[r2SCAN + Boltzmann transport] Pmmn Cu3Al(100) with one adsorbed Cl atom per cell, 92 Å² surface cell, with the a axis shorter than b (remark: this method missed its lab check on pure metals): diffusivity of surface scattering, 1 - p (0 if perfectly specular) = 0.329, direction-averaged (ρ − ρ_bulk)·d per surface of a thick film = 5.50 μΩ cm nm, Δρ·d per surface, thick-film limit, I ∥ [001] = 4.65 μΩ cm nm, Δρ·d per surface, thick-film limit, I ∥ [010] = 6.36 μΩ cm nm, defect cross-section for diffuse scattering = 20.6 Å², surface-defect resistivity increase times thickness, referred to the clean surface, per 1 nm⁻² of defects = 3.44 μΩ cm nm
[HSE06 hybrid DFT] bcc elemental lithium, r2SCAN-optimized geometry: average Fermi velocity = 10.4 ×10⁵ m/s
[harmonic transition-state theory on RPBE//rev-vdW-DF2] reaction Mo((CH3)3CN)* → Mo(CH3C(CH2)(CH3)N)* + H* on Mo/N-terminated β-Mo2N(001): log10 kb (s⁻¹ per site, unit coverages) at 300 °C = 5.9
[r2SCAN meta-GGA] diamond cubic Si (Fd-3m), Sb on Si's site next to interstitial F, charge 0, C3v symmetry: F–Si bond length at the defect (64-site supercell, single k-point) = 1.750 Å, net spin magnetic moment = 0 μ_B
[HSE06 ΔSCF] SiO2 on the polar faces of 4H-SiC (model 4), C atom (bonded to 1 H at 1.11 Å and 3 Si at 1.82 to 1.86 Å; bonded to the added H; 1.4 Å into the 4H-SiC from the interface at the Si face (0001) of 4H-SiC) at a regular C-C bond with added H (charge 0; spin moment 1 μB; 1.0 Å into the 4H-SiC from the interface at the Si face (0001) of 4H-SiC) in a stack (remark: atoms' shifts narrowly missed their lab check; one small model of the interface; the mean of any spin-split line; the passivant doesn't stay bonded at the defect; the named bond stays whole, and another breaks): C 1s chemical shift relative to the same atom in the absence of the defect = -1.02 eV
[B2GP-PLYP-D3(BJ)//ωB97X-D3(BJ)] the gas-phase dissociation WF5(SH) → WF4(SH) + F (remark: not checked against measurements): BDE at 0 K = 4.22 eV
[RPBE] bcc molybdenum, He_i diffusion, path: the lowest for long-range travel (remark: the same calculation in PBEsol missed its lab check): activation volume for migration (positive when the barrier increases with pressure) = 0.2 Å^3, strain derivative of the migration barrier for biaxial strain in the (110) plane (tensile positive), minimum over orientations = -34 meV/%, highest slope of migration energy vs. tensile biaxial strain in the (110) plane among hop orientations = 9 meV/%, minimum strain derivative of the migration barrier over orientations, uniaxial stress along [100] (tensile strain positive) = -13 meV/%, maximum strain derivative of the migration barrier over orientations, uniaxial stress along [100] (tensile strain positive) = 3 meV/%
[r2SCAN+rVV10//rev-vdW-DF2] AlH(CH3)2F* → AlH(CH3)F* + CH3* on Al-terminated RuAl(100) (remark: the same calculation in rev-vdW-DF2 missed its lab check; an earlier saddle may be higher): transition-state energy relative to the adsorbed reactant = 0.75 eV
[LAK on r2SCAN geometries] amorphous In-Ga-O with In:Ga = 3:1, In atom (with a share of the trapped electrons; neighbours O at 2.07, 2.15, 2.16 and 2.19 Å; nearest metal In at 2.87 Å; 2.19 Å from the defect) at an O vacancy (charge 0; the missing O was bonded to 4 In; nearest metals In at 1.8 Å, In at 2.2 Å, In at 2.3 Å, In at 2.4 Å and Ga at 3.6 Å) (remark: such values missed their lab check, which had only other elements; a learned potential made the glass): ¹¹⁵In quadrupolar coupling constant C_Q = 240 MHz, EFG tensor asymmetry = 0.69
[transition-state theory on RPBE//r2SCAN+rVV10] (111)-oriented bixbyite In2O3 with a clean surface, ligand transfer O* + TiF4 → O-TiF3* + F*, which hands F to a top In atom (originally bonded to 5 O), in-plane supercell area: 1.78 nm2 (remark: not checked against measurements; a higher saddle may lie on the way; the ligand ends on another atom): log10(k/s⁻¹) from the adsorbed state at 150 °C = 11.8
[transition-state theory on optB88-vdW//r2SCAN+rVV10] m-ZrO2(-111) hydroxylated with 4.5 bridging OH nm⁻², reaction O-H* + butanal → O-(butanal·H)*, surface cell area 1.33 nm², p = 10 Pa (remark: r2SCAN+rVV10 missed its lab check on sticking probabilities; includes a rearrangement of the surface): common logarithm of the forward reaction rate coefficient (per second, from the adsorbed state) at 250 °C = 5.1
[transition-state theory on ωB97M(2)//PBE0-D3(BJ)] gas-phase reaction Al(nPr)3 → AlH(nPr)2 + propene (remark: not checked against measurements): decadic logarithm of k∞ in s⁻¹ at a temperature of 200 °C = -0.2, decadic logarithm of k∞ in s⁻¹ at a temperature of 300 °C = 2.2, decadic logarithm of k∞ in s⁻¹ at a temperature of 400 °C = 3.9
[r2SCAN-D4/SMD//B3LYP-D4] Zr-N cleavage by aqueous OH⁻ etchant on surface-oxidized Zr nitride (surface cluster model ZrF3-NHZr(OH)3), with 3 extra water molecules treated explicitly, 1 mol L⁻¹ etchant, via hydrolysis (remark: this method missed its lab check; the change with temperature is unreliable; the metal has fewer neighbors than in many solids, so may react far more easily than its film; the metal may hold too few waters; ωB97M-V's barriers on metals are below measured ones; forms with a further bridge, which can be much lower, were left out): per-bond log10 TST rate (rate in s⁻¹) for 1 M etchant at T = 80 °C = 6.9
[r2SCAN meta-GGA] amorphous InGaZnO4 generated with a cooling rate of 3 K/ps, Zn atom (bonded to 4 O; 2.77 Å from the defect) at an O vacancy (charge +2; the missing O was bonded to 1 In and 2 Ga; nearest metals Ga at 2.4 Å, Zn at 2.7 Å, Ga at 2.7 Å, In at 2.8 Å and Zn at 2.8 Å) (remark: such values missed their lab check; a learned potential made the glass): electric quadrupole interaction constant C_Q(⁶⁷Zn) = 24.3 MHz, EFG tensor asymmetry = 0.65
[HSE06 ΔSCF on r2SCAN+rVV10 geometries] amorphous Al2O3 with 7.2 OH per nm², Si atom (bonded to 4 Br, and to O of the surface) of intact adsorbed SiBr4, coverage 0.90 per nm² (remark: not checked against measurements; one small patch, and a learned potential made the glass; the surface is metastable, as it has a lower form; at best metastable, as a reacted form is lower): ΔEB(Si 2p3/2) relative to Si bound to 4 Br in SiBr4(g) = -1.43 eV
[r2SCAN + Landauer transport] the hcp Ru(0001) / 4 atomic planes of CsCl-type NiAl(110) / hcp Ru(0001) junction, listed from the bottom up, matched at 13:7:13 surface cells, strained by up to 1.5%, close-packed rows parallel (remark: this method missed its lab check on sharp joins of pure metals; an idealized interface): RA product = 2.21 fΩ m², mean probability of electron backscattering at the interface = 78.9 %, Landauer conductance divided by cross-sectional area = 0.3564 ×10¹⁵ S/m²